First-principles data

Crystal & Symmetry & Case & Functional & Result \\
\hline
LaRuSn$_{3}$ & I4mm, no. 107 & - & r²SCAN & unit-cell edge length a 4.766 Å; c-axis lattice parameter 11.08 Å; mass per unit volume 7.869 g/cm3; average nearest-neighbour interatomic distance 2.729 Å; minimum nearest-neighbour distance 2.513 Å \\
SrCuBi & P6$_{3}$/mmc, no. 194 & Cd$_{\mathrm{Cu}}$ defect, 1 in 8 & MACE-MPA-0 (machine-learned potential) & substitution energy 0.12 eV \\